| crystal | space group | case | theory | remark | result |
|---|---|---|---|---|---|
| wurtzite aluminium nitride | P6_3mc | nearest-neighbor Ti_Al–Li_Al pair, charge +1, spin 1, about C1 symmetry, nucleus: Li with 4 N at 1.91 to 2.28 Å, part of the defect, 2.16 Å from the atom with the most spin | DFT-HSE06 | the ground state is unsure | smallest-magnitude principal value of the ⁷Li hyperfine tensor -0.58 MHz; intermediate-magnitude principal value of the ⁷Li hyperfine tensor -2.23 MHz; largest-magnitude principal value of the ⁷Li hyperfine tensor -6.41 MHz |
| amorphous ternary oxide containing gallium and zinc in a mole ratio of 1 to 1 | - | O atom (bonded to 1 Ga and 3 Zn at 1.92 to 2.00 Å), quenched structure 3, no defects | DFT-r2SCAN | such values missed their lab check; a learned potential made the glass | nuclear quadrupole coupling constant C_Q of ¹⁷O -1.88 MHz; EFG asymmetry parameter η 0.77 |
| elemental silicon-I | - | nearest-neighbor Li_i–Pt_Si pair, charge 0, spin 1/2, about C1 symmetry, nucleus: Si with 1 Pt at 2.35 Å, 3 Si at 2.35 to 2.39 Å and 1 Li at 2.66 Å, 2.35 Å from the atom with the most spin | DD-PBE0 on HSE06 geometries | the ground state is unsure; the isotropic part lacks core polarization | Si-29 contact hyperfine constant -54.7 MHz; anisotropic part b of the silicon-29 hyperfine interaction (where A∥ = a + 2b) -13.3 MHz |
| diamond (carbon) | - | nearest-neighbor Be_C–As_C pair, lowest-energy structure taken separately for each charge | DFT-HSE06 | - | algebraically smallest eigenvalue of Pij, the elastic dipole tensor, in the 0 charge state (positive if the crystal expands) 22.4 eV; median of the three elastic dipole tensor eigenvalues for the defect with charge 0 (positive when the crystal tends to expand) 44.6 eV; largest eigenvalue of the defect force-dipole tensor at charge 0 (positive when the defect expands the lattice) 44.6 eV |